When Hf2AsP [P63/mmc] is calculated with HSE06, the calculated band gap is 0.0 eV.
When the (110) surface of Y3Au4Ga2 [C2/m] (8.2 Å film) is calculated with r2SCAN, the density of states within about 0.2 eV of the Fermi level is 0.601 states/eV per atom.
When Y on the Sn site in Ti2Sn [P63/mmc] (1 out of 12) is calculated with HSE06, the substitution energy is 3.1 eV.
We ran HSE06 on the (11-20) facet of Ga4NP2As [P3m1] (9.3 Å thick film) (remark: doubtful: the cells may differ in a second way, such as a distortion that only some of them made, so their differences needn't come from the stated change) and found that its calculated band gap is 1.8 eV.
When the (11-20) facet of BaRh2Zn [R3m] (4.4 Å thick film) is calculated with HISS+SOC, the ionization energy is 3.9 eV.
When Te on the Cr site in C40 CrSi2 [P6222] (1 out of 9) is calculated with HSE06, the calculated widest gap near the Fermi level is 0.327 eV and the calculated gap between filled and empty levels is 0.327 eV. In the lab, undoped CrSi2 (P6222) shows a band gap of 0.3 eV (300 K).
When Pb on the Al site in YSc2Al [P4mm] (1 out of 8) is calculated with HSE06, the substitution energy is 0.0 eV.
When a neutral Ru-on-Sc antisite in ScTaRuIr [F-43m] (32-atom cell) is calculated with r2SCAN, the mean outward shift of the defect site's first shell of neighbours is 0.086 Å and the largest shift of a host atom is 0.174 Å.
We ran HSE06 on Ba2CaScTi2O9 [P-3m1] (remark: doubtful: the cell and its end members may not have kept one structure) and found that its energy of mixing from Ba3ScTi2O9 and Ca3ScTi2O9 in the P-3m1 structure is 13.17 meV/atom.
When a neutral C vacancy (site 1 of 4) in Hf3Ta4C7 [C2/m] (42-atom simulation cell, with respect to the elemental phases) is calculated with PBEsol, the formation energy is 0.8 eV.
We ran SevenNet-0 (machine-learned potential) on RhPtNiAl3 [P4mm] and found that its shear modulus (Hill average) is 25.62 GPa, its Young's modulus (Hill average) is 73.21 GPa, its elastic constant C11 is 191.2 GPa, its elastic constant C12 is 172.5 GPa, its elastic constant C13 is 161.6 GPa and its elastic constant C33 is 175.5 GPa.
We ran PBEsol on a neutral Ca-on-Zn antisite defect in Ca6ZnAl [C2/m] (supercell size: 32 atoms) and found that its density of states within about 0.4 eV of the Fermi level is 0.903 states/eV per atom.
When C on the N site (next to 1 Zr) in Ba2ZrTiN4 [P4mm] (1 out of 16) is calculated with PBEsol+SOC (remark: doubtful), the net spin moment of the cell is 0.996 μB.
We ran r²SCAN+SOC on Cd substituting for Mg (site 2 of 3) in Mg6LaCu2 [P4/mmm] (1 in 24) and found that its density of states within about 0.4 eV of the Fermi level is 0.500 states/eV per atom.
When Te on the Se site in Mg6S5Se [C2/m] (1 out of 6) is calculated with HSE06, the calculated widest gap near the Fermi level is 3.280 eV and the calculated gap between filled and empty levels is 3.280 eV.
We ran r2SCAN on Ti8CuNi2Pt [I4/mmm] and found that its density is 6.993 g/cm³, its mean distance to the nearest neighbour is 2.656 Å, its lattice constant a is 4.260 Å, its lattice constant c is 19.86 Å, its mean distance from Pt to its 8 nearest neighbours is 2.702 Å and its mean distance from Cu to its 8 nearest neighbours is 2.702 Å.